Simulation summary

| formula | space group | case | theory | remark | Fermi-contact hyperfine coupling a for silicon-29 [MHz] | axial spin-dipolar term b of the ²⁹Si A-tensor (A∥ = a_iso + 2b) [MHz] |
|---|---|---|---|---|---|---|
| 3C-silicon carbide | F-43m | hydrogen–vacancy defect pair (Hᵢ–V_Si), 3C polytype, charge 0, spin 3/2, about C3v symmetry, nucleus: Si with 4 C at 1.85 to 1.90 Å, 1.85 Å from the atom with the most spin, mean of 3 alike | DD-PBE0 on HSE06 geometries | a state with opposed spins is lower; not HSE06's ground state; the isotropic part lacks core polarization | 10.1 | 0.12 |